{"compound": "monoclinic ZrTi₃Si₄", "space_group": "Pm, #6", "method": "DFT (PBEsol)", "E_form [eV/atom]": -0.87}
{"compound": "hexagonal TiZrC₂", "space_group": "P6₃mc, #186", "method": "DFT-LDA", "E_form [eV/atom]": -0.29}
{"compound": "monoclinic Sb₃V₃N₈", "space_group": "Pm, #6", "method": "LAK", "remark": "doubtful: it includes the strain energy of another functional's geometry", "E_form [eV/atom]": -0.27}
{"compound": "YNbO4", "space_group": "P-4m2", "method": "RPBE", "remark": "doubtful: it includes the strain energy of another functional's geometry", "E_form [eV/atom]": -2.88}